Simulation summary

We ran DFT (r2SCAN) on the (001) facet of B19 NbPt and found that its work function is 5.0 eV.

We ran DFT (r2SCAN) on Cd15AuO8Te8 [P1] and found that its bulk modulus is 56 GPa.

When the (101) surface of Zr6O [P2221] is calculated with DFT (r2SCAN), the surface energy is 1.9 J/m2.

We ran DFT (r2SCAN) on cubic AlSe8Zr4 [No. 216] and found that its computed band gap is 0.0 eV.